Task: estimate the r2SCAN result for Cu7S3Cl4 (R3).
Answer: formation energy -0.5 eV/atom